According to optB88-vdW//rev-vdW-DF2, an adlayer of NO on Al/Rh-terminated RhAl(110) (1.01 nm² cell) (remark: not checked against measurements) has an E_ads per adsorbate at 1.0 nm⁻² (average, negative = bound) of -1.64 eV, an E_ads per adsorbate at 4.0 nm⁻² (average, negative = bound) of -1.56 eV, an E_ads per adsorbate at 5.9 nm⁻² (average, negative = bound) of -1.54 eV, an E_ads per adsorbate at 7.9 nm⁻² (average, negative = bound) of -1.55 eV, an E_ads per adsorbate at 11.9 nm⁻² (average, negative = bound) of -1.41 eV and an E_ads per adsorbate at 13.8 nm⁻² (average, negative = bound) of -1.25 eV.
According to HSE06, a Ni substitutional (Ni_Si) in diamond cubic Si [#227] (charge -2, spin 1, about C3v symmetry, nucleus: Si with 1 Ni at 2.26 Å and 3 Si at 2.33 to 2.34 Å, 2.26 Å from the atom with the most spin) (remark: rough, as it's sensitive to the k-mesh; the isotropic part lacks core polarization) has a Si-29 contact hyperfine constant of 15.7 MHz and an anisotropic ²⁹Si hyperfine constant b (A∥ = a + 2b) of -0.41 MHz.
At the B2GP-PLYP-D3(BJ)//ωB97X-D3(BJ) level, gaseous Si(NH2)(NMe2) (name: amido(dimethylamido)silicon) (remark: not checked against measurements) shows an ionisation energy (vertical) of 8.48 eV and an adiabatic ionisation potential (AIP) of 7.80 eV.
At the ωB97M-V//ωB97X-D3(BJ) level, gaseous ZrCl3(OtBu) (name: (tert-butoxo)trichlorozirconium) (remark: not checked against measurements) shows an ionisation energy (vertical) of 10.88 eV, an adiabatic ionisation potential (AIP) of 9.93 eV, a vertical electron affinity of 0.23 eV, an adiabatic EA of 1.02 eV and a vertical detachment energy of the anion of 1.91 eV.
At the PBE0-D3(BJ)/SMD//B3LYP-D4 with no outer waters level, the aqueous conversion of [Co(C2H4NO2)2(H2O)2] (octahedral, quartet, ligand bound by 2 amine N and 2 carboxyl O) to [Co(C2H4NO2)2(H2O)3] (octahedral, quartet, ligand bound by 2 amine N and 1 carboxyl O) (balanced by liquid water; ligand, in any protonation state: glycinate) (remark: not checked against measurements) shows a standard Gibbs energy difference (products − reactants) at 25 °C of 26.1 kJ mol⁻¹.
According to harmonic transition-state theory on rev-vdW-DF2, the reaction Al(CH3)3* → Al(CH3)2* + CH3* on Al/Ni-terminated NiAl(110) precovered with 22.4 Ni per nm² (0.94 nm² cell) (remark: this method missed its lab check on clean surfaces' barriers; the surface itself rearranges; the program warned about an electronic state; the layer rearranges into a higher form than its reference, and a lower one may exist; an adsorbed state may be short-lived; may be too fast, as any rise to the separated fragments isn't counted) has a log10 of the forward rate constant in s⁻¹ at 200 °C of 11.6, a log10 of the forward rate constant in s⁻¹ at 300 °C of 11.8 and a log10 of the forward rate constant in s⁻¹ at 400 °C of 12.0.
At the ωB97M-V without VV10//ωB97X-D3(BJ) level, gaseous MnH2 (name: manganese dihydride) shows a dipole moment of 0.01 D.
At the r²SCAN level, Y on Mg's site in MgO [Fm-3m] (charge +1) (remark: such values missed their lab check) shows an average change in oxygen 1s binding energy from its perfect-crystal value for 6 atoms 2.2 Å from the defect center (initial-state approximation) of 0.79 eV.
According to r²SCAN+rVV10//rev-vdW-DF2, CH3O/CoAl(110), Al/Co-terminated surface (in-plane cell area 0.91 nm²) (remark: not checked against measurements; the surface itself rearranges; the energy of spin polarization is rev-vdW-DF2's; the program warned about an electronic state; the slab's lower magnetic state isn't used) has a ΔE_f per adsorbate at θ = 12.1 nm⁻² (ref. CH4(g), H2O(g), H2(g)) of 0.75 eV.
At the ωB97X-D3(BJ) level, gaseous Ir(allyl)(CO) (name: (allyl)(carbonyl)iridium) shows a min. Ir-C distance (centre to ligand) of 1.863 angstrom, a longest Ir(center)–C(ligand) distance of 2.204 angstrom and a C-Ir-allyl angle of 132 degrees.
At the r²SCAN level, the Al vacancy on the Al-terminated (001) surface of Os2Al3-type Ru2Al3 (lowest-energy termination, no surface reconstruction) (remark: not checked against measurements; uses lower magnetic states in which it wasn't relaxed) shows an effective formation energy (stoichiometric bulk reference, 300 °C) of 1.88 eV.
At the r²SCAN level, B-substituted wurtzite Al0.67Sc0.33N (16.7% cation-site substitution) ((0001) layer biaxially strained by -1%, one Al24Sc16B8N48 quasirandom cell, no configurational averaging) (remark: not checked against measurements) shows an a of 3.189 angstrom and a cell length c of 4.918 angstrom.
At the CCSD(T)//ωB97X-D3(BJ) level, the gas-phase dissociative ionization e⁻ + GeH(OMe) → GeH⁺ + OCH3 + 2 e⁻ (remark: not checked against measurements) shows a minimum energy thermochemically required for the reaction at 0 K of 11.60 eV.
At the PBE0-D3(BJ) level, gaseous ZnCl2(C2H4) shows an interatomic distance between the central zinc atom and the chlorine atom of the ligand of 2.105 angstrom, a minimum Zn-C distance from the central atom to a ligand of 2.581 angstrom, a longest zinc-carbon distance from centre to ligand of 2.585 angstrom, an IAO atomic charge at the Zn centre of 1.36 e and a Bader charge of the central Zn atom of 1.10 e.
At the PBEsol on rescaled r²SCAN geometries (VASP) level, C on In's site at the intrinsic stacking fault on (111) in InAs [#216] (net charge +1 e) (remark: not checked against measurements; uncertain by about 0.005 eV from the potential step across the fault) shows a dopant segregation energy at the site closest to the fault plane, taken from the side of the polar fault with the lower dopant energy, negative values meaning segregation is favored of 0.007 eV and a minimum segregation energy over sites near the planar fault, for the side of the polar fault on which the defect has the lower energy, negative if bound to the fault of -0.030 eV.
At the r²SCAN+rVV10//rev-vdW-DF2 level, the reaction CH2CH* → CH2C* + H* on N/Ti-terminated TiN(100) (remark: not checked against measurements) shows a Δ_rE for separately adsorbed species of 0.81 eV.
According to r²SCAN-D4//ωB97X-D3(BJ), the gas-phase dissociative ionization e⁻ + CoCl2(NMe3) → CoCl2 + NMe3⁺ + 2 e⁻ (remark: not checked against measurements) has a minimum energy thermochemically required for the reaction at 0 K of 8.79 eV.
At the LAK on r²SCAN geometries level, a Ga atom (neighbours O at 1.81, 1.82 and 1.82 Å; nearest metal Ga at 2.78 Å; 1.75 Å from the defect) at an O vacancy (charge +1; the missing O was bonded to 2 Ga and 1 Zn; nearest metals Ga at 1.7 Å, Ga at 1.8 Å, Zn at 2.6 Å, Zn at 3.2 Å and Ga at 3.3 Å) in amorphous 1:3:6 indium-gallium-zinc oxide (remark: not checked against measurements; a learned potential made the glass; the isotropic part lacks core polarization; this form is never the stable one in HSE06) shows an isotropic average Tr(A)/3 of the ⁶⁹Ga hyperfine tensor of 678 MHz, a smallest-magnitude principal value of the ⁶⁹Ga hyperfine tensor of 618 MHz, an intermediate-magnitude principal value of the ⁶⁹Ga hyperfine tensor of 620 MHz and a ⁶⁹Ga hyperfine principal value (largest in magnitude) of 797 MHz.
According to transition-state theory on ωB97M(2)//PBE0-D3(BJ), the gas-phase reaction SnH3(NHMe) → SnH2 + MeNH2 (remark: not checked against measurements) has a log10 of the high-pressure-limit rate constant in s⁻¹ at 200 °C of -9.0, a log10 of the high-pressure-limit rate constant in s⁻¹ at 300 °C of -5.1 and a log10 of the high-pressure-limit rate constant in s⁻¹ at 400 °C of -2.4.
At the ωB97M-V//ωB97X-D3(BJ) level, gaseous La(OMe)2 (name: dimethoxolanthanum) shows a proportion of La 6s character in the extra electron's orbital in the optimised anion structure of 73 %, a proportion of La 5d character in the extra electron's orbital in the optimised anion structure of 12 %, a proportion of the additional electron's orbital in the relaxed negative ion not described by the free atoms' occupied shells of 15 % and a root-mean-square (RMS) radius of the orbital occupied by the extra electron in the geometry-optimized anion of 3.1 angstrom.
At the r²SCAN+rVV10//rev-vdW-DF2 level, the reaction RhH(CO)* → Rh(CO)* + H* on Rh(111) (remark: this method puts whole depositions too far uphill; the slab's lower magnetic state isn't used) shows a Δ_rE for separately adsorbed species of 0.09 eV.
At the r²SCAN level, the Σ7 (21-30)[0001] symmetric tilt grain boundary in hcp Zr (remark: not checked against measurements) shows a work of separation of the perfect crystal along the grain boundary planes of 3.62 J m⁻².
At the harmonic transition-state theory on optB88-vdW//rev-vdW-DF2 level, CHC(O)CHCC(C)CC* → CCC(C)CCHC(C)O* + H* on Ru(10-11) (remark: the same calculation in rev-vdW-DF2 missed its lab check on barriers) shows a log10 of the forward rate constant in s⁻¹ at 200 °C of 8.1, a log10 of the forward rate constant in s⁻¹ at 300 °C of 9.2, a log10 of the forward rate constant in s⁻¹ at 400 °C of 10.0 and a log10(k_rev/s⁻¹) at 300 °C, per site at unit coverages of 6.1.
According to r²SCAN ΔSCF, an In atom (with a share of the trapped electrons; neighbours O at 2.17, 2.22 and 2.27 Å; nearest metal Zn at 2.80 Å; 4.38 Å from the defect) at interstitial H (charge -1; as a hydroxyl; nearest metals Zn at 2.4 Å, Zn at 2.4 Å, Zn at 2.6 Å, Zn at 2.8 Å and Zn at 2.9 Å) in a-InZnO (In:Zn = 1:5) (remark: not checked against measurements; a learned potential made the glass; it may ionize in a larger cell; metals trap two of the electrons, and in HSE06 such forms are almost never as stable as charge +1; includes a lasting rearrangement of the glass; without the cell's charged background, about 0.2 eV higher per unit of positive charge) has an In 3d XPS binding energy shift vs. the mean over In atoms in the defect-free film of -0.42 eV.
At the r²SCAN level, an O atom (bonded to 1 In, 1 Ga and 1 Zn; 2.49 Å from the defect) at interstitial H (charge -1; as a hydroxyl; nearest metals Zn at 2.6 Å, Zn at 2.7 Å, In at 2.7 Å, Ga at 3.1 Å and Ga at 3.3 Å) in amorphous-phase InGaZnO4 (remark: such values missed their lab check; a learned potential made the glass; metals trap two of the electrons, and in HSE06 such forms are almost never as stable as charge +1; includes a lasting rearrangement of the glass) shows a ¹⁷O QCC (C_Q) of -4.82 MHz and an electric field gradient asymmetry parameter of 0.89.
At the rev-vdW-DF2 level, SiCl3 adsorbed on the Co(0001) surface shows a sum of net atomic Bader charges over the adsorbate of -0.24 e, a Δφ on adsorption at 0.85 nm² per adsorbate of 0.11 eV and an ω_max of the adsorbate (harmonic) of 514 1/cm.
At the r²SCAN with spin–orbit coupling level, NiZnSb [F-43m] (remark: not checked against measurements) shows a Fermi surface area (both spin channels included) of 30.5 Å⁻², a mean Fermi velocity v_F of 9.02 ×10⁵ m/s and a density of states at the Fermi level of 0.363 states/(eV atom).
At the TASK on r²SCAN geometries level, β-phase Ga2O3 (C2/m) doped on Ga sites to Sn/(Sn + Ga) = 1.67 at.% (6.3×10²⁰ Sn atoms/cm³) (charge-neutral periodic doping, site bonded to 6 oxygen atoms, cell fixed to the undoped r2SCAN lattice, dopant site symmetry m, no spin-orbit interaction) (remark: the same calculation in HSE06 missed its lab check) shows a computed energy gap change due to doping, between the band edges of host character of -0.073 eV.
At the ωB97X-D3(BJ) level, gaseous Ru(PH3)⁻ (doublet, anion of: (phosphine)ruthenium) (remark: a ground state's spin is unsure) shows a zero-point energy correction of 0.709 eV, a lowest harmonic frequency of 430 1/cm and a highest harmonic frequency of 2297 1/cm.
At the HSE06-D3(BJ)//r²SCAN+rVV10 level, the etch step (*O)SiF3 + H2S(g) → *OH + SiF3(SH)(g) (H2S breaking the last Si-O back bond; once the site has reacted with 2 HF) on α-cristobalite SiO2(101) surface with 4.9 single silanols/nm² (simulation cell of 1.63 nm²) shows a computed initial thin-slab band gap including surface states of 7.73 eV, a highest occupied level of the slab relative to the vacuum level before reaction of -9.20 eV, a lowest unoccupied level of the slab relative to the vacuum level before reaction of -1.47 eV, a computed E_gap (thin slab, incl. surface states, TS) of 6.54 eV, a computed thin-slab band gap including surface states after the reaction step and removal of any gaseous product of 7.68 eV and a highest occupied energy level of the slab relative to vacuum after the reaction step and removal of any gaseous product of -8.99 eV.
According to r²SCAN, a Si dangling bond (backed by three Si, a centre of the Pb family) near the interface of Si2N2O layer on Si(001) (0.8 Å into the Si from interface 1, total charge 0, reaction: Si-H + H2O → Si-OH + H2) (remark: one path at one site in one model; the bonds that change differ from those named; not checked against measurements) has an initial-state energy relative to the isolated neutral passivated site and gas-phase H2O of 0.00 eV, a transition-state energy relative to the isolated neutral passivated site and gas-phase H2O of 2.06 eV and a FS energy vs. lone neutral passivated center and H2O(g) of -0.23 eV.
At the r²SCAN+rVV10 level, the reaction Hf(MeCp)2Me(OMe) → C14H19HfO* + H* (by C-H scission; Hf(MeCp)2Me(OMe) = methoxo(methyl)bis(methylcyclopentadienyl)hafnium) at a full inhibitor layer of trimethoxy(propyl)silane (bound by Si(nPr)(OMe)3 → SiC5H13O2* + CH2O* + ½ H2; 2.0 per nm²) on clean (110) surface of tungsten (A = 1.48 nm² per cell) (remark: the reference layer relaxed to a lower form) shows a Bader net atomic charge of the reacting W at the saddle point of 0.26 e, a Bader net atomic charge of the reacting C at the saddle point of 0.40 e and a Bader net atomic charge of the reacting H at the saddle point of -0.28 e.